First-principles data

compound  space group  method  B0 [GPa]
orthorhombic Sr₃Al₂SnGe  Imm2, #44  PBEsol  41
monoclinic Pt₂Pd₂Sn  C2/m, #12  PET-OMat-S (machine-learned potential)  175
tetragonal ZrV₂Ga₄  I4/mmm, #139  HSE06  147
monoclinic Ta₃WSe₈  Cm, #8  rVV10  48
orthorhombic ordered Sn₀.₅Si₀.₅O₂  C222₁, #20  MACE-MPA-0 (machine-learned potential)  19
tetragonal TaCoCuAl  P4mm, #99  PBEsol  188
VTi3C3N  R3m  PBEsol  291
tetragonal ZrMoO₄  I4₁/amd, #141  MACE-MPA-0 (machine-learned potential)  256